Calculated properties

| compound | symmetry | theory | result |
|---|---|---|---|
| MnMgAgCl$_{6}$ | P$\bar{3}$1c, #163 | hybrid DFT (HSE06) | computed band gap 0.19 eV |
| IrRu$_{3}$ | Pmmn, #59 | DFT (r2SCAN) | field gradient Vzz (Ir) -1.98 ×10²¹ V/m²; field gradient's asymmetry (Ir) 0.15; quadrupole coupling size (Ir) 39.0 MHz; highest NQR line (Ir) 19.6 MHz |